Simulation summary

r2SCAN gives Zr3NiRhAuZn3 (P-6) a ρλ figure of merit along the worst transport axis of 29.1 ×10⁻¹⁶ Ω m².
r2SCAN predicts that perovskite YRuO3 has a Pugh's ratio B/G of 2.62, a longitudinal elastic wave velocity (vl) of 6.68 km/s, a S-wave velocity VS of 3.36 km/s, an average sound velocity of 3.77 km/s, a Debye temperature TD of 498 K and a minimum lattice thermal conductivity κ_min of 1.5 W m-1 K-1.
r2SCAN predicts that tetragonal SrAg2O2 (I4_1/amd, no. 141) has an electron mass m* in the basal (ab) plane of 2.0 m₀ and an effective electron mass in the c direction of 0.39 m₀.
r2SCAN+rVV10 predicts that rhombohedral LaCo (R-3m, no. 166) has an ωp of 2.77 eV, a root-mean-square Fermi velocity of 3.21 ×10⁵ m/s, a ρλ of 22.8 ×10⁻¹⁶ Ω m², an ωp,min of 1.60 eV, a largest principal plasma frequency of 3.20 eV and a figure of merit ρλ along the optimal transport axis of 17.4 ×10⁻¹⁶ Ω m².
r2SCAN gives BaAgZn2Ga (Imm2) a volume of 22.6 Å³ per atom.
r2SCAN+rVV10 gives rhombohedral Rb4Ce3US8 (R-3m, no. 166) a volume of 29.4 Å³ per atom.
r2SCAN+rVV10 gives monoclinic B2TeO5 (C2/c, no. 15) a volume of 13.0 Å³ per atom.
r2SCAN predicts that Tl3NpO6 (Fm-3m) has an electron density-of-states effective mass of 26 m₀, an effective density of states for electrons at T = 300 K of 3.3e+21 cm^-3, an energy separation between the two lowest conduction bands of 0.75 eV, a hole eff. mass of 0.60 m₀, a hole DOS effective mass of 1.7 m₀ and a VB effective density of states at 300 K of 5.5e+19 cm^-3.
r2SCAN predicts that CrRh2O6 (P-31m) has an ωp of 1.53 eV, a root-mean-square Fermi velocity of 1.62 ×10⁵ m/s, a ρλ of 37.2 ×10⁻¹⁶ Ω m², an ωp,min of 1.50 eV, a largest principal plasma frequency of 1.60 eV and a figure of merit ρλ along the optimal transport axis of 35.5 ×10⁻¹⁶ Ω m².
r2SCAN+rVV10 predicts that trigonal WMo2Te4S2 (P3m1, no. 156) has an interband imaginary permittivity ε″ at 0.5 eV of 0.02, an interband imaginary permittivity ε″ at 0.75 eV of 0.02, an interband imaginary permittivity ε″ at 1 eV of 0.50, an interband imaginary permittivity ε″ at 1.25 eV of 1.0, an interband imaginary permittivity ε″ at 1.5 eV of 7.7 and an interband imaginary permittivity ε″ at 2 eV of 15.
r2SCAN predicts that monoclinic Ca3SeO6 (P2_1/c, no. 14) has a bulk modulus B of 134 GPa.
r2SCAN+rVV10 predicts that monoclinic Cs2Mg3SnAs4 (Cm, no. 8) has a dE_g/dP of 29.2 meV/GPa, a calculated band gap volume deformation potential of -0.99 eV, a calculated hydrostatic deformation potential of the lowest direct gap (dE/d ln V) of -0.99 eV and an inverse volume compressibility of 34.0 GPa.
r2SCAN predicts that orthorhombic La4NiGe3 (Pmm2, no. 25) has a maximum spin moment within an atomic sphere of 0.15 μ_B.
r2SCAN gives NaSr3PdO6 (R-3c) an elastic constant C11 of 176 GPa, an elastic constant C12 of 78.8 GPa, an elastic constant C13 of 59.7 GPa, an elastic constant C33 of 179 GPa, an elastic constant C44 of 55.9 GPa and an elastic constant C14 of -0.6 GPa.
r2SCAN gives monoclinic Sr2CuF7 (C2/c, no. 15) a hole eff. mass (11° from c) of 24 m₀ and a hole effective mass at 11° from the normal to the bc plane of 48 m₀.
r2SCAN predicts that orthorhombic Mg5In2Si2 (Cmce, no. 64) has a colour parameter L* of 84, a color coordinate a* of 2, a CIE b* of -4 and a CIELAB chroma of 5.
r2SCAN gives orthorhombic TiTc4Al (Cmmm, no. 65) an electron occupation of the 3d subshell per titanium atom of 2.8, a DOS-weighted average of E − EF over occupied Ti 3d states of -2.42 eV, an electron occupation of the 4d subshell per technetium atom of 6.1, a DOS-weighted average of E − EF over occupied Tc 4d states of -2.97 eV, an electron occupation of the 3p subshell per aluminum atom of 2.4 and a DOS-weighted average of E − EF over occupied Al 3p states of -3.47 eV.
r2SCAN+rVV10 gives monoclinic K2YAcTe4 (P2/m, no. 10) an electron mass 3° off the a-axis of 0.47 m₀, an electron effective mass along the b axis of 0.48 m₀ and an electron effective mass along a direction 3° from the reciprocal axis c* of 0.82 m₀.
r2SCAN+U gives monoclinic Cs2Ca2NpO6 (C2/m, no. 12) a ΔEf of -2.83 eV per atom.
r2SCAN gives monoclinic VCr3Mn2 (Cm, no. 8) a V 3d projected DOS at the Fermi level (states/eV per V atom) of 0.38, a Cr 3d projected DOS at the Fermi level (states/eV per Cr atom) of 0.66 and a Mn 3d projected DOS at the Fermi level (states/eV per Mn atom) of 0.80.
r2SCAN predicts that orthorhombic PaZrCo2 (Amm2, no. 38) has a ρλ figure of merit along the worst transport axis of 18.9 ×10⁻¹⁶ Ω m².
r2SCAN predicts that Ni7Pt5 (Pmmm) has a NN Ni–Pt separation of 2.47 Å, a minimum Ni–Ni interatomic distance of 2.52 Å and a minimum Pt–Pt interatomic distance of 2.57 Å.
r2SCAN predicts that trigonal SrAgScF6 (P-31c, no. 163) has a NN Sc–F separation of 2.02 Å, a NN Sr–F separation of 2.44 Å and a NN Ag–F separation of 2.45 Å.
HSE06 gives monoclinic K3PaO4 (P2/c, no. 13) a calculated smallest direct band-gap energy Eg,dir of 5.29 eV, a calculated band gap with SOC of 5.02 eV and a calculated SOC-corrected minimum direct gap of 5.08 eV.